Calculated properties

compound	system	theory	remark	molecular adsorption energy (negative if bound) [eV]
clean Mo(110)	MoF6 adsorbed on a full inhibitor layer of butanethiol (bound by BuSH → C4H9S* + ½ H2; 5.9 per nm²), less one molecule per cell,, 1.54 nm² supercell	rev-vdW-DF2//r²SCAN+rVV10	not checked against measurements	-1.76
Si(100)-(2×1), with one H on each dimer atom, carrying the product of Mo(cht)(CO)3 → Mo(cht)(CO)2* + CO	H2 adsorbed, 1.18 nm² supercell	optB88-vdW//r²SCAN+rVV10	not checked against measurements	-0.08
clean c-TaN(100), distorted	(cyclopentadienyl)tris(dimethylamido)hafnium adsorbed, 1.54 nm² supercell	RPBE//r²SCAN+rVV10	not checked against measurements; a structure isn't fully relaxed; includes a rearrangement of the surface; its electronic state is in doubt; the ideal slab's distortion is peculiar to this cell	0.36
amorphous HfO₂ film surface with an areal OH density of 6.7/nm²	tetrakis(dimethylamido)hafnium adsorbed on a full inhibitor layer of pinacolborane (bound by HBpin + H* → BC6H12O2* + H2; 3.3 per nm²), less one molecule per cell,, 1.19 nm² supercell	HSE06-D3(BJ)//r²SCAN+rVV10	not checked against measurements; one patch of a glass that a learned potential made	-0.98
α-cristobalite SiO₂(101) surface with 4.9 NH₂ groups per nm²	tricarbonyl(trimethylenemethane)ruthenium adsorbed, 1.63 nm² supercell	HSE06-D3(BJ)//r²SCAN+rVV10	not checked against measurements; the slab has a lower form; the surface is metastable, as it has a lower form	-0.61
clean Cu(111)	bis(cyclopentadienyl)dimethylhafnium adsorbed on a full inhibitor layer of butanethiol (bound by BuSH → C4H9S* + ½ H2; 6.1 per nm²), 1.48 nm² supercell	r²SCAN+rVV10	not checked against measurements	-0.44
NH₂/NH-terminated amorphous Si₃N₄ (4.3 NH₂/nm², 4.3 NH/nm²)	HfCl4 adsorbed on a full inhibitor layer of pinacolborane (bound by HBpin + H* → BC6H12O2* + H2; 1.7 per nm²), 1.16 nm² supercell	ωB97M-V//r²SCAN+rVV10	not checked against measurements; one patch of a glass that a learned potential made; the slab has a lower form	-1.94
clean Rh(111)	tetrakis(dimethylamido)hafnium adsorbed on a full inhibitor layer of (dimethylamino)trimethylsilane (bound by SiMe3(NMe2) → SiC5H14N* + ½ H2; 2.0 per nm²), 0.99 nm² supercell	optB88-vdW//r²SCAN+rVV10	not checked against measurements; its electronic state is in doubt; r2SCAN+rVV10's magnetism here may be an artefact	-1.26
clean W(110)	MoCl5 adsorbed on a full inhibitor layer of (3-aminopropyl)triethoxysilane (bound by APTES → SiC7H18NO2* + C2H5O*; 1.3 per nm²), less one molecule per cell,, 1.48 nm² supercell	optB88-vdW//r²SCAN+rVV10	not checked against measurements; its electronic state is in doubt	-6.51
clean Ru(0001)	TiBr4 adsorbed on a full inhibitor layer of aniline (bound by aniline → C6H6N* + ½ H2; 1.9 per nm²), 1.57 nm² supercell	r²SCAN+rVV10	not checked against measurements	-1.58
TiN(111), with a full layer of O in the places of the next N, and H on one O in three	WCl5 adsorbed, 0.93 nm² cell	rev-vdW-DF2//r²SCAN+rVV10	not checked against measurements; crowded by its periodic images; includes a surface proton's move; the adsorbed molecule is an ion	-1.22
(0001) surface of wurtzite CoO bearing 5.7 bridging OH groups per square nanometre, representing cobalt native oxide	tricarbonyl(trimethylenemethane)ruthenium adsorbed on a full inhibitor layer of butanethiol (bound by BuSH + OH* → C4H9S* + H2O; 5.7 per nm²), less one molecule per cell,, 1.40 nm² supercell	HSE06-D3(BJ)//r²SCAN+rVV10	not checked against measurements	-0.46